First-principles data

Q: What does r²SCAN give for Ca$_2$Al$_3$GaB$_4$O$_{14}$ (R3)?
A: The formation energy is -2.98 eV per atom.

Task: estimate the TM result for VSnS$_3$Se (Ima2) (remark: doubtful: it includes the strain energy of another functional's geometry).
Answer: formation energy -0.64 eV per atom